Calculated properties

[DFT (r2SCAN)] crystalline Ti₃Hf on an amorphous HfO₂ substrate, with 2 interfacial O atoms per nm² (remark: a learned potential made the glass): work function of the parted electrode = 3.859 eV, unrelaxed work of separation = 4.414 J/m²
[r2SCAN+rVV10] TiRu(110) on GdTaO₄(010): shortest distance across = 2.07 Å, interface dipole = 0.73 eV
[r2SCAN+rVV10] P63/mmc NiAs(10-10) on F-43m InP(110): shortest distance across = 2.32 Å, interface dipole = 0.48 eV
[r2SCAN with HSE06 band edges] InP(110) covered by Ti₂Ga (remark: this method failed its lab check): electron barrier = 0.35 eV, hole barrier = 0.99 eV
[HSE06+SOC] junction between InGaAs (In fraction 0.125) and GaAs grown on GaAs(001): electron barrier from the first layer into the second = 0.151 eV, hole barrier from the first layer into the second = 0.064 eV, calculated first layer's gap = 1.089 eV, calculated second layer's gap = 1.304 eV
[r2SCAN+rVV10] MgH₂(110) on InGaAs₂(100) [zincblende (110)]: work of separation = 0.53 J/m², shortest distance across = 1.63 Å, interface dipole = -0.17 eV
[r2SCAN+rVV10] Pt(100) on Ca₄As₂O(001) (remark: this method failed a lab check: work of separation): work of separation = 2.34 J/m²
[hybrid DFT (HSE06)] Sb-on-N substitutional defect at the interface of In₀.₂₅Ga₀.₇₅N on (0001)-oriented GaN, 2.85 × 10¹⁴ atoms per square centimeter: segregation energy (from the interior of GaN) = -0.63 eV, segregation energy (from the interior of In0.25Ga0.75N) = -0.12 eV, partition energy (inside In0.25Ga0.75N less inside GaN) = -0.51 eV
[r2SCAN+rVV10] Au(111) on top of La₂O₃(0001) (A-type sesquioxide type) (remark: this method failed a lab check: a work of adhesion's change between two substrates): work of separation = 0.77 J/m², work of adhesion (at most twice the metal's surface energy) = 0.77 J/m², contact angle = 112 degrees
[r2SCAN with HSE06 band edges] Ti5Ge3 on ZnTe(001) (remark: this method failed a lab check: a barrier's change between two contacts on one III–V crystal; this method failed a lab check: a barrier's change between two nitrides or other such compounds on Si or Ge): electron barrier = 1.26 eV, hole barrier = 0.70 eV
[r2SCAN+rVV10 with HSE06 band edges] Sr₂Si(001)/cubic GeTe(100): valence offset (film less substrate) = -0.17 eV, conduction offset (film less substrate) = 0.34 eV
[r2SCAN+rVV10] Pt₅Se₄(001) on MgF₂(110): shortest distance across = 2.46 Å, interface dipole = 0.59 eV
[r2SCAN+rVV10] 1L-WS₂ supported on TiS₂: unrelaxed work of separation = 0.281 J/m², spacing = 3.322 Å, work function of the contact = 5.951 eV, change of vacuum level on adding the sheet = -0.219 eV
[DFT (r2SCAN)] H interstitial at the interface between TiC(111) and 4H-SiC(0001̄), 3.05 × 10¹⁴ atoms per square centimeter (remark: a lone dopant may differ; an idealized interface; this method failed its lab check on Si and Ge): energy relative to the main interface site (as an interstitial, in the interior of 4H-SiC) = 1.89 eV, energy relative to the main interface site (as an interstitial, in the interface) = 0.00 eV, energy relative to the main interface site (as an interstitial, in the interior of TiC) = -0.16 eV
[r2SCAN with HSE06 band edges] Si(111) covered by WN (remark: this method failed its lab check): electron barrier = 0.66 eV, hole barrier = 0.46 eV
[r2SCAN+rVV10] P4/mmm CoPt(100) on Im-3m K(110): work of separation = 1.38 J/m², shortest distance across = 3.25 Å, contact potential = 2.28 eV